Computed values

With LDA (Quantum ESPRESSO, on a learned potential's structure), we obtain for a Σ5(210) grain boundary in Cu, second form, with S in hole 2 a segregation energy per defect of -0.824 eV and a boundary energy of 0.738 J/m². With r2SCAN (our DFT code, relaxing), we obtain for the Ru (11-21) grain boundary with substitutional S at the tight site a segregation energy per defect of -0.487 eV, an excess volume of 0.764 Å and a specific resistance of 0.8008 fΩ m².